DFT results

At the HSE06 level, Mg on Ga's site next to Sn on Ga's site in beta-Ga2O3 (space group C2/m) (charge +1, spin 1/2, on the Ga site with 6 O at a mean 2.00 Å and the Ga site with 6 O at a mean 2.00 Å, about C1 symmetry, nucleus: Ga with 4 O at 1.81 to 1.92 Å, 1.92 Å from the atom with the most spin) shows a ⁶⁹Ga quadrupole coupling constant of 34.5 MHz, an asymmetry parameter of the electric-field-gradient (EFG) tensor of 0.24, a site spin magnetisation (Voronoi-cell integration) of -0.005 electrons, a s-projected spin magnetization within the atom's PAW sphere of -0.004 electrons, an integrated p spin density inside the atomic PAW sphere of -0.010 electrons and an integrated d spin density inside the atomic PAW sphere of 0.005 electrons.
At the LAK ΔSCF on r2SCAN geometries level, an O atom (neighbours Ga at 1.87 Å (which has 5 O), In at 2.15 Å (6 O), Ga at 2.17 Å (5 O), In at 2.23 Å (5 O); 2.48 Å from the defect) at interstitial H (charge -1; as H on metal; nearest metals In at 1.8 Å, In at 2.0 Å, Ga at 2.7 Å, Ga at 2.9 Å and Ga at 3.0 Å) in In-Ga-O in the amorphous phase (In:Ga at. ratio 1:2) (remark: not checked against measurements; a learned potential made the glass; usually not the lowest form at this charge; without the cell's charged background, about 0.2 eV higher per unit of positive charge) shows an O 1s core-level binding energy shift relative to the O average in the defect-free film of -1.02 eV.
At the HSE06 level, the Ni–vacancy pair moving on the Ca sublattice in fluorite CaF2 (path: the lowest for long-range travel, charge -2) (remark: a rival form or path lies close; not checked against measurements) shows a ΔV_m (> 0 if the migration barrier rises under compression) of 12.7 Å³.
According to r2SCAN with half a core hole, an O atom (neighbours Ga at 1.86 Å (which has 4 O), Zn at 2.04 Å (4 O), Zn at 2.12 Å (4 O), In at 2.34 Å (6 O)) in a-InGaZnO4 at a low density of 4.75 g/cm³ (non-defective cell, melt-quench realization 8, spectrum broadened by 1 eV, photon energies calibrated using the experimental ZnO peak) (remark: such values missed their lab check; a learned potential made the glass) has a rising-edge energy at 0.25 Mb in the O K-edge absorption spectrum of 531.46 eV, an O K-edge absorption centroid position in the 528–548 eV window of 538.90 eV, an O K-edge XAS peak position (1st of 3 peaks) of 533.3 eV, a position of the 2nd of 3 oxygen K-edge absorption peaks of 537.1 eV and a position of the 3rd of 3 oxygen K-edge X-ray absorption peaks of 542.7 eV.
According to r2SCAN+rVV10//rev-vdW-DF2, H elimination from adsorbed SiHF2 to adsorbed SiF2 on Si-terminated ZrSi2(021) (lattice axes c < a < b) (remark: the same calculation in rev-vdW-DF2 missed its lab check) has an activation energy from the adsorbed reactant of 0.62 eV.
At the HISS level, the vacancy-vacancy pair (VO–VO) in ordered Hf0.5Zr0.5O2 (space group Pc, #7) (on the O site with 2 Hf + 2 Zr neighbours at a mean 2.19 Å and the O site with 2 Hf + 2 Zr neighbours at a mean 2.19 Å, net spin 0 μB at charge 0 and 1 μB at charge -1, metastable configuration at charge 0) (remark: one charge is never the lowest (negative U); the host also self-traps holes; such values missed their lab check) shows an emission FWHM at 0 K for hole capture in charge state -1 of 0.47 eV.
According to r2SCAN ΔSCF on r2SCAN+rVV10 geometries, a Ti atom (in Cl3Ti; bonded to 3 Cl, and to N and Ti of the surface) of the adsorbed product of the step TiCl4 → TiCl3* + Cl* on bare TiN (100) substrate (adsorbed at an areal density of 0.86/nm²) (remark: its lab check passed, but had no case like this; not fully relaxed in its magnetic state; the product may have lower forms; less sure for a transition metal in a compound) has an initial-state part of BE(Ti 2p3/2) − BE(substrate Ti 2p3/2) of 0.11 eV.
According to HSE06, W on the Ga site (WGa) in AsGa (charge +1, spin 1, about Td symmetry, nucleus: W with 4 As at 2.46 Å, part of the defect and with the most spin) (remark: transition-metal guests' couplings missed their lab check; the orbital term is left out, and may be large; the isotropic part lacks core polarization; in a test radical the isotropic part was over 25% off the all-electron value) has an axial hyperfine parameter b for ¹⁸³W (with A∥ = a + 2b) of 0.00 MHz.
At the r2SCAN+rVV10//rev-vdW-DF2 level, the dissociation of Ir(acac)3* into Ir(acac)2* and acac* on Ir(111) with 7.4 preadsorbed Si atoms per nm² (1.61 nm² cell, acac: acetylacetonate) (remark: the same calculation in rev-vdW-DF2 missed its lab check on clean surfaces' barriers; the clean surface was searched harder than the layer; DFT didn't follow the whole path; the clean surface's value is doubtful) shows a difference in gas-referenced transition-state energy between the covered and clean surfaces (covered − clean) of 0.25 eV.
According to ωB97M-V//ωB97X-D3(BJ), gaseous Ru(allyl) (name: (allyl)ruthenium) (remark: a ground state's spin is unsure; spin-contaminated; lacks the spin-orbit correction) has a Ru 5s character of the added electron's orbital in the geometry-optimised anion of 72 %, a Ru 4d character of the added electron's orbital in the geometry-optimised anion of 5 %, an excess-electron orbital weight outside the occupied free-atom shells (relaxed anion) of 19 % and an rms radius of the anion orbital holding the extra electron after geometry relaxation of 2.9 Å.
At the B3LYP-D4/C-PCM level, Zr(OH)F2-OZr(OH)3 (ZrO2 cluster model), second transition state of Zr-O bond cleavage by H2O2 in aqueous solution, O-O bond of the H2O2 kept (3 further explicit waters, etchant at 1 mol/L, a path on which the metal first binds the new group; at this point: H transfer) shows a Zr–O distance to the leaving group of 1.954 Å and an imaginary frequency magnitude of 479 cm^-1.
At the r2SCAN+rVV10 level, a C atom (in C9H17N2Zr; bonded to 3 H and N; one of 4 alike) of the adsorbed product of the step O-H* + ZrCp(NMe2)3 → O-Zr(C5H5)(NMe2)2* + HNMe2 on hydroxyl-terminated monoclinic HfO2 (-111) (terminal OH: 2.3 nm⁻², bridging OH: 2.3 nm⁻², H2O: 2.3 nm⁻²) (adsorbed at an areal density of 0.76/nm²) (remark: the product may have lower forms) shows a distance from C to its nearest bonded H neighbour of 1.09 Å, a longest C-H bond distance of 1.11 Å, a r(C-N) of 1.45 Å and a Δz above the uppermost heavy atom of the adsorbate-free surface of 2.1 Å.
According to r²SCAN, the C-Cl pair, with C interstitial and Cl substituting off-center for Ru, in Ru (space group P63/mmc, #194) (supercell size: 96 sites) (remark: not checked against measurements; may include binding to the vacancy beside Cl; the interaction reaches far, so further shells and periodic images may matter; only an order of magnitude, with no vibrational entropy) has a common logarithm of the equilibrium pair formation constant at 100 °C (pairs over the product of unbound solutes, each normalised per host atom, at infinite dilution) of 8.2 and a common logarithm of the equilibrium pair formation constant at 400 °C (pairs over the product of unbound solutes, each normalised per host atom, at infinite dilution) of 4.8.
According to r²SCAN, an extra O atom in amorphous Ta4N5 (in one cell, at the most stable site, with nearby atoms Ta 1.95, Ta 2.15, Ta 2.36 Å away) (remark: a most stable site has a host atom moved to another place, and a lower one may have been missed; a learned potential made the glass) has a lowest of the three O vibrational frequencies with host atoms fixed of 249 cm^-1, a ν_2 of O (fixed host, ν_1 ≤ ν_2 ≤ ν_3) of 382 cm^-1 and an ω_max of the three O vibrational modes in the frozen-host approximation of 577 cm^-1.
According to RPBE on rescaled r2SCAN geometries, a free-standing 5 nm thick (111) film of Au (space group Fm-3m) (21 atomic layers) (remark: not checked against measurements) has an energy per atom relative to the bulk crystal at 0 K of 0.023 eV per atom and a surface excess energy based on nominal area at 0 K of 0.51 J m-2.
At the r²SCAN level, a free-standing [001] nanowire (d = 0.78 nm) of Si2Ti (space group Cmcm, #63) (12 atoms per unit cell, composition Ti4Si8, T = 300 K, transport along the wire axis, projected onto atomic spheres) (remark: magnetic here, unlike the bulk, perhaps spuriously) shows a G_undercoordinated/G_total (ballistic) of 84.0 %.